Computed values

At the r2SCAN+rVV10 level, the reaction Hf-O + NH3 → Hf-NH2 + H-O of one molecule with one Hf-O bond in HfAl2O5 (amorphous) (for a single typical 2 Å bond, target Hf 7-fold coordinated by O, leaving O attached to 1 Al and 2 Hf at 103° and 121° to the bond) (remark: a learned potential made the glass; the attacked bond doesn't fully break) shows a computed band gap E_g at Γ for the transition structure of 4.26 eV and a computed Γ–Γ gap of the periodic cell in the product configuration of 4.11 eV.